First-principles data

Pt7Ni (Fm-3m), +2% biaxial strain in the (001) plane by MACE-MPA-0 (machine-learned potential) → volume 15.4 Å³/atom